Simulation summary

Compound & Symmetry & Functional & Formation energy [eV per atom] & experiment \\
\hline
YRhWO₆ & P2₁/c & r2SCAN meta-GGA & -2.36 & - \\
Ti₄O₅ & I4/m & r2SCAN meta-GGA & -2.95 & - \\
Ge₃WN₄ & Pmc2₁ & r2SCAN meta-GGA & -0.25 & - \\
InVO4 & Pnma & r²SCANh & -2.21 & - \\
ZrTiCr₂Mn₂ & Imm2 & r2SCAN meta-GGA & 0.00 & - \\
ErFeZn2 & P1 & r2SCAN meta-GGA & -0.29 & - \\
CoGaGeO₅ & P2₁/c & r²SCAN+U & -1.75 & - \\
Cu₃PdO₄ & Cmmm & r²SCAN+U & -0.78 & - \\
ZnSc₂CrO₆ & P2₁/c & r²SCAN+U & -2.88 & - \\
InReS₃ & P1̄ & r²SCAN+rVV10 & -0.54 & - \\
CuGa2PS2 & I-4m2 & r²SCAN+rVV10 & -0.63 & - \\
LiHgPb2 & P4/mmm & r2SCAN meta-GGA & -0.14 & - \\
Mn4Ir2Pd5Cu & P4/mmm & r2SCAN meta-GGA & -0.25 & - \\
Bi₂Se₃ & C2/m & r²SCAN+D4 & -0.38 & Bi2Se3 (R-3m): formation enthalpy -33.5 kcal/mol, or -0.291 eV/atom (298 K, high-temperature calorimetry) \\
ZrTa₅C₂ & P2₁/m & r2SCAN meta-GGA & -0.43 & - \\
HoCCl6 & P-1 & r²SCAN+rVV10 & -1.48 & - \\
CsMgFeH₇ & C2 & r2SCAN meta-GGA & -0.20 & - \\
Sn₅Ge₄ & P3̄ & r2SCAN meta-GGA & 0.03 & - \\
Ag₂ZnSb & I4/mmm & r²SCAN+rVV10 & 0.13 & - \\
LiFeRh₂O₅ & P2₁/m & r²SCAN+U & -1.27 & - \\
VTe & P4/nmm & r²SCAN+rVV10 & -0.33 & - \\
Ti₆Fe₂₄AlSi₁₇ & Immm & r2SCAN meta-GGA & -0.41 & - \\
HfSnF₆ & R3̄ & r2SCAN meta-GGA & -3.40 & - \\
Ga₃Se₄ & P1̄ & r²SCAN+rVV10 & -0.66 & - \\